compound & space group & method & result \\
\hline
AgBaSi$_{2}$P$_{3}$ & P2$_{1}$/m, no. 11 & DFT (r2SCAN) & average volume per atom 23.3 A^3/atom \\
NiMgP & P-6m2, no. 187 & SevenNet-0 (machine-learned potential) & bulk elastic modulus 127 GPa \\